Compound, Space group, Method, Unit-cell edge length a [Å], ρ_calc [g/cm^3], Mean distance to the closest neighbouring atom [Å], Minimum nearest-neighbour distance for Pt [Å]
Al2 Ni1 Pt1, Fm-3m, DFT-r2SCAN, 5.949, 9.708, 2.576, 2.576